DFT results

triclinic C3S8 [P-1, triclinic], at 1 GPa
functional: TASK
computed bandgap: 1.72 eV